First-principles data

- BaAuH3 (barium gold hydride) (R3m): DFT-LDA (remark: without LO-TO splitting) highest phonon wavenumber at q = 0 (without LO–TO splitting) 1635 cm⁻¹
- Mg2SnO4 (magnesium tin oxide) (Pbam): r²SCAN ρ 4.948 g/cm³, mean nearest-neighbour distance 2.029 Å, a-axis length 5.148 Å, b-axis lattice constant 9.828 Å, unit cell dimension c 3.069 Å, Mg-site bond length averaged over the 6 nearest neighbours 2.141 Å; vs observed: Mg2SnO4 (spinel, Fd-3m): density = 4.864 g/cm³ (X-ray density)